Simulation summary

crystal  space group  system  functional  remark  bulk modulus [GPa]
CaMgTi₂O₆  R3  -  rigid-ion Morse (force field)  -  149
SrCuSb  P6̄m2  -  DFT (LDA)  -  61
pyrite-type ruthenium disulfide  Pa3̄  at 6 GPa  PET-OMAD-S (machine-learned potential)  -  210
Li₂Ga₂SeS₃  C2  -  HISS+SOC  -  49
SnSi5N8  Pm  -  DFT-PBEsol  -  183
PdIr₂Si₂  P3̄m1  -  PET-MAD-S 1.6 (machine-learned potential)  -  195
MgLaPt₂Al₂  P3̄m1  -  MACE-MPA-0 (machine-learned potential)  -  85
Ca₃SeC₃  P6̄m2  -  WC  -  63
AgLu₂AsSe₂  I4̄m2  -  optB88-vdW  -  31
ScPdCoIn  F4̄3m  -  PET-OMat-S (machine-learned potential)  -  117
Ba₃GaO₅  I4/mcm  -  DFT-PBEsol  -  76
Zn₃CdSSeTe₂  Cm  -  MACE-MPA-0 (machine-learned potential)  -  48
Ta2NbN3  P-62c  -  PET-OMat-S (machine-learned potential)  -  303
Mg3AgCu2  P4/mmm  -  DFT-PBEsol  -  75
KY₂FeO₆  R3̄  -  CHGNet 0.3.0+D3(BJ) (machine-learned potential)  -  70
Li₂Pd₃Zn  P4/mmm  -  MACE-MPA-0 (machine-learned potential)  -  79
RbCsHg₂As₂  P3̄m1  -  DFT-PBEsol  -  29
ordered GaAs₀.₈Sb₀.₂  R3m  -  DFT-PBEsol  -  64
Rb₂HOCl  P2₁/m  -  MACE-MPA-0 (machine-learned potential)  -  15
Mn3Pb  P63/mmc  -  DFT (r2SCAN)  doubtful  61
CaMgTi4O8  Amm2  -  MACE-MPA-0 (machine-learned potential)  -  188
Ti₃MoC₂As₂  P3m1  -  PET-OMat-S (machine-learned potential)  -  179
BaCuAs  P-6m2  -  PET-OMat-S (machine-learned potential)  -  51
TiRhAl₂  P6̄m2  -  DFT (r2SCAN)  -  140